First-principles data

According to r2SCAN on HSE06 geometries, the C-H pair (C_{O}–H_{i}) in o-HfO2 in #29 (charge 0, spin 1/2, on the O site with 3 Hf at a mean 2.10 Å, about C1 symmetry, nucleus: O with 3 Hf at 2.03 to 2.18 Å, 2.78 Å from the atom with the most spin) (remark: this charge is never the stable one; the electron may be partly the host's own; in a test radical the isotropic part was over 25% off the all-electron value) has a Fermi contact hyperfine coupling a_iso of ¹⁷O of -13.5 MHz and a uniaxial hyperfine constant b of the oxygen-17 nucleus (A∥ = a + 2b) of -6.49 MHz.
According to HSE06 ΔSCF on r2SCAN+rVV10 geometries, a Cl atom (in BClH3N2; bonded to B; accepting an H bond from N) of the adsorbed product of the step N-BCl2* + N2H4 → N-BCl(NHNH2)* + HCl (earlier: BCl3 binds at N-H and loses Cl as HCl) on β-Si3N4(0001) termination carrying 6.0 NH2 + 6.0 NH per nm² (0.67 nm⁻² coverage) (remark: its lab check passed, but had no case like this; the product may have lower forms) has a Cl 2p3/2 BE (vs. E_vac of the adsorbate-free surface, one-point calibration to experiment) of 203.88 eV.
According to scalar-relativistic MP2, an isolated pair of neutral Hf and Tl atoms (lowest electronic state found, classical scattering by the repulsive part of the potential, by centre-of-mass energy) (remark: not checked against measurements; less sure, as one determinant describes the pair poorly) has a momentum-transfer cross section at 100 eV of 5.80 Å² and a momentum-transfer cross section at 300 eV of 3.77 Å².
At the harmonic transition-state theory on r2SCAN+rVV10//rev-vdW-DF2 level, *CH3CH → *CH2CH + *H over Ir(100) (remark: the same calculation in rev-vdW-DF2 missed its lab check on barriers) shows a log10 kf(200 °C) in s⁻¹ of 8.4, a log10 kf(300 °C) in s⁻¹ of 9.2, a log10 kf(400 °C) in s⁻¹ of 9.7 and a log10 kb (s⁻¹ per site, unit coverages) at 300 °C of 2.2.
At the rev-vdW-DF2 level, the band of the bend of CH bonded to two C and Pt (mixed with the C-C stretch of CH bonded to two C and Pt; the 3rd highest in wavenumber of 7 such; 2 modes per cell) at the reacting site after the step Pt(MeCp)Me3 → Pt(MeCp)Me2* + Me* on Ru(0001) with a (2×2) O adlayer at quarter-monolayer coverage in hcp hollows (simulation cell of 1.0 nm²) (remark: not checked against measurements; the product may have lower forms) shows an IR intensity per cell with the field normal to the surface of 1.4 km/mol.
At the RPBE at r2SCAN's lattice level, the H-H pair (H_{i}–H_{i}) in tetragonal SnO (charge +2, C1 symmetry, local vibrational mode: the 2nd highest of 6, mainly a stretch of O-H) (remark: the structure may be metastable in r2SCAN) shows an ω_harm of 3224 1/cm.
According to RPBE//r2SCAN+rVV10, the etch step Cl(g) → Cl (on its neighbour Si), with the surface's C-Si (the named bond) parted (the first reaction of Cl• near the C-Si dimer bond of (*Si)2(*SiCl)CCl; C in place of the reacting Si atom) on dimer-reconstructed Si(100)-(2×1) surface with each dimer atom capped by one Cl (cell area 1.18 nm²) (remark: r2SCAN+rVV10 missed its lab check on barriers; another bond may react more easily; semilocal DFT tends to lower or remove radicals' barriers; the etchant has already bound at the start; the saddle may be that of another motion; without the halogen atom's spin-orbit coupling) has a relative energy of the transition state, with the separated reactants as zero of 0.02 eV.
At the HSE06 on r2SCAN geometries level, BP (F-43m) with Ge on 6.25% of the B sites (2.7×10²¹ cm⁻³) (periodic array of neutral dopants, at the undoped r2SCAN lattice, no spin-orbit coupling) (remark: not checked against measurements) shows a number of conduction electrons per impurity atom of 1 and a theoretical Eg (undoped host) of 1.964 eV.
At the PW6B95-D3(BJ)//ωB97X-D3(BJ) level, the gas-phase protolysis GeH4 + H2O2 → GeH3OOH + H2 shows an enthalpy of reaction at 298 K of -12.6 kJ mol⁻¹.
At the r2SCAN molecular dynamics level, the recoil ejection of O from the surface of rearranged form of fluorinated β-Ga2O3(010), with terminal F and bridging F (kick 25° from the outward normal at a random open azimuth to the O atom with 3 O-Ga bonds to the surface, 1.75 Å below the highest atom, 1.37 nm² cell at 0 K, single trajectory after a 10.05 eV recoil) shows a perpendicular kinetic energy E⊥ of O at 5.84 fs of 7.15 eV, a perpendicular kinetic energy E⊥ of O at 11.61 fs of 4.80 eV, a perpendicular kinetic energy E⊥ of O at 19.47 fs of 2.32 eV, a perpendicular kinetic energy E⊥ of O at 30.79 fs of 1.45 eV, a perpendicular kinetic energy E⊥ of O at 42.23 fs of 1.02 eV and a perpendicular kinetic energy E⊥ of O at 58.51 fs of 0.75 eV.
According to HSE06, substitutional C on the Al site (C_{Al}) in Al4Sb3As in #215 (ordered compound, μi set to the pure elements) (remark: not checked against measurements) has a defect formation energy E^f for a mid-gap Fermi level of 5.05 eV, a thermodynamically stable charge state at EF = E_VBM + Eg/2 of 1 e, a defect formation energy ΔHD,q (q = +1, EF = EV) of 4.34 eV, a defect formation energy ΔHD,q (q = 0, EF = EV) of 5.16 eV and a defect formation energy ΔHD,q (q = -1, EF = EV) of 6.26 eV.
At the r2SCAN level, diffusion of interstitial Li in HfC in #225 shows a Q_Bader(Li), lowest-energy state of 0.77 e, a Li magnetic moment in the lowest-energy configuration of 0 μB, a relaxation volume in the lowest-energy state of 8.0 Å³, a nearest lithium-carbon separation in the lowest-energy state of 1.99 angstrom and a nearest lithium-hafnium separation in the lowest-energy state of 2.19 angstrom.